First-principles data

Within r²SCAN, RhCu2F6 (Pnnm) (T = 300 K) is found to have a median speed (heat carriers along the best direction) of 1.9 km/s and a median lifetime (heat carriers along the best direction) of 5.7 ps.

dolomite-type CaCoC2O6 (T = 600 K) was studied in r2SCAN+U, where its cubic forces at classical thermal displacements percent of harmonic equals 18, its four phonon percent of heat carrying phonons scattering equals 20 and its tunnelling percent of conductivity equals 19.